DFT results

- (0001) face of wurtzite-structure ZnO after hydroxylation, carrying 5.6 OH bridges per nm², surface Zn atom (bonded to 4 O; 1.2 Å below the adsorbate-free surface's top heavy atom; one of 3 alike) beside reacted SiCl4 (split into Cl3Si (on O) and Cl (on Zn)), coverage 0.92 × 10¹⁴ cm⁻²: r²SCAN ΔSCF on r²SCAN+rVV10 geometries (remark: its lab check passed, but had no case like this; the slab has an unscreened polarization field; other products may be lower) ΔBE_final(Zn 2p3/2) vs. substrate peak 0.21 eV